DFT results

Within MACE-MPA-0 (machine-learned potential), LaNiSi2 (R-3m) is found to have a lowest Γ-point phonon frequency excluding acoustic modes (imaginary reported as negative) of 132.6 cm⁻¹.
Ta3As (Pm-3n) was studied in HSEsol (remark: doubtful), where its lowest Γ-point phonon frequency excluding acoustic modes (imaginary reported as negative) equals 77.06 cm⁻¹.